DFT results

NaTl-type LiGa | r2SCAN meta-GGA | NN Ga–Ga separation: 2.67 angstrom | NN Li–Li separation: 2.67 angstrom
Al1 In1 La2 Ni4 (space group P-3m1) | r2SCAN meta-GGA | NN Ni–Al separation: 2.53 angstrom | NN Ni–In separation: 2.54 angstrom | NN La–Ni separation: 2.72 angstrom
Ni2 Zr3 (space group P4/mbm) | r2SCAN meta-GGA | NN Ni–Ni separation: 2.57 angstrom | NN Zr–Ni separation: 2.71 angstrom
Br5 Rb2 Sb1 (space group I4mm) | r2SCAN+rVV10 | NN Sb–Br separation: 2.51 angstrom | NN Rb–Br separation: 3.62 angstrom
Cl5 Ga1 In1 Li1 (space group C2/c) | r2SCAN+rVV10 | NN Ga–Cl separation: 2.18 angstrom | NN Li–Cl separation: 2.32 angstrom | NN In–Cl separation: 2.79 angstrom
Au4 Ba1 Ca1 In2 (space group R-3m) | r2SCAN meta-GGA | NN Au–In separation: 2.83 angstrom | NN Ca–Au separation: 3.00 angstrom | NN Ba–Au separation: 3.44 angstrom
Au2 Mg5 Pd1 Sn2 (space group P4/mbm) | r2SCAN meta-GGA | NN Mg–Au separation: 2.71 angstrom | NN Mg–Pd separation: 2.73 angstrom | NN Au–Sn separation: 2.86 angstrom
Cl6 Ge1 Pm1 Tl1 (space group P-31c) | r2SCAN+rVV10 | NN Ge–Cl separation: 2.66 angstrom | NN Pm–Cl separation: 2.72 angstrom | NN Tl–Cl separation: 3.16 angstrom
Pd1 Pt1 Zn1 (space group Pm) | r2SCAN meta-GGA | NN Pt–Zn separation: 2.59 angstrom | NN Pd–Zn separation: 2.60 angstrom
Cd2 Mn1 O6 Sb1 (space group C2/m) | r2SCAN+U | NN Mn–O separation: 1.93 angstrom | NN Sb–O separation: 1.96 angstrom | NN Cd–O separation: 2.15 angstrom
ordered MoTe1.5S0.5 (space group P3m1) | r2SCAN+rVV10 | NN Mo–S separation: 2.46 angstrom | NN Mo–Te separation: 2.70 angstrom
Ni3Pt2Si2 (space group C2/m) | r2SCAN meta-GGA | NN Ni–Si separation: 2.28 angstrom | NN Pt–Si separation: 2.44 angstrom